Computed values

## GaN(101̄0) clean surface, reaction GaCl(g) → GaCl* (adsorption of a growth species), periodic surface cell, 1.32 nm²
RPBE//r²SCAN+rVV10 results
remark: not checked against measurements
E_ads (negative for exothermic adsorption): -1.15 eV